Simulation summary

We ran r2SCAN+rVV10 on a surface In atom (bonded to 5 O, and to N of the adsorbate; 1.6 Å below the adsorbate-free surface's top heavy atom) beside reacted Hf(NMe2)4 (turned into C8H25HfN4 (with H from the slab, on In and O)) on hydroxylated cubic bixbyite In$_2$O$_3$(111) (3.4 bridging OH/nm²) (at a coverage of 0.56/nm²) (remark: other products may be lower) and found that its shortest bond length In-O is 2.12 Å, its longest bond length In-O is 2.30 Å and its bond length In-N (to the adsorbate) is 2.32 Å.